Computed values

Task: estimate the r²SCAN on HSE06 geometries result for Ag on Zn's site next to In on Zn's site in wurtzite ZnO in P63mc (charge +1, spin 1/2, about C1 symmetry, nucleus: Zn with 4 O at 1.96 to 1.99 Å, 3.06 Å from the atom with the most spin) (remark: the isotropic part lacks core polarization).
Answer: isotropic hyperfine coupling constant of ⁶⁷Zn -6.79 MHz and ⁶⁷Zn anisotropic hyperfine constant b (A∥ = a + 2b) 1.09 MHz